## H3SeTl (P21/c)
r2SCAN+rVV10 shifted to the HSE06 gap results
onset of direct absorption at 1 per μm: 2.97 eV
computed onset above band gap: 0.14 eV
onset of direct absorption at 10 per μm: 3.27 eV
direct absorption at 589 nm: 0.00 per μm
efficiency of an ideal solar cell 0.5 μm thick by direct absorption: 4.4 %

## zinc manganese gallium sulfide ZnMnGa4S8 (C2)
r²SCAN results
elastic constant (C44): 40.4 GPa
elastic constant (C55): 17.8 GPa
elastic constant (C66): 40.6 GPa
elastic constant (C15): 1.6 GPa
elastic constant (C25): 0.1 GPa
elastic constant (C35): -1.7 GPa

## CeMgNP (R-3m)
HSE06 results
computed band gap: 1.75 eV

## MgPt6Cu (Fm-3m)
r²SCAN results
mean Bader basin volume (Mg): 4.8 Å³
mean Bader basin volume (Pt): 17.3 Å³
mean Bader basin volume (Cu): 10.1 Å³

## CaMn2PuO6 (Cm)
r2SCAN+U results
plasma frequency: 2.17 eV
rms Fermi velocity: 2.03 ×10⁵ m/s
resistivity times mean free path: 28.3 ×10⁻¹⁶ Ω m²
lowest plasma frequency: 1.91 eV
highest plasma frequency: 2.33 eV
resistivity times mean free path along best axis: 25.3 ×10⁻¹⁶ Ω m²

## intermetallic Ti4Ru3Al (Pmmm)
r²SCAN results
mean Bader charge (Ti): 1.33 e
mean Bader charge (Ru): -1.67 e
mean Bader charge (Al): -0.33 e

## intermetallic Mg6PtAu2 (Immm)
r²SCAN results
interband ε2 (0.5 eV): 19
interband ε2 (0.75 eV): 15
interband ε2 (1 eV): 21
interband ε2 (1.25 eV): 49
interband ε2 (1.5 eV): 26
interband ε2 (2 eV): 11

## intermetallic Sc2Pd9Au (P4/mmm)
r²SCAN results
remark: metallic, and in good metals electrons carry most of the heat
bulk over shear modulus: 3.11
longitudinal sound speed: 4.61 km/s
transverse sound speed: 2.19 km/s
mean sound speed: 2.46 km/s
Debye temperature: 293 K
minimum lattice thermal conductivity: 0.80 W/(m K)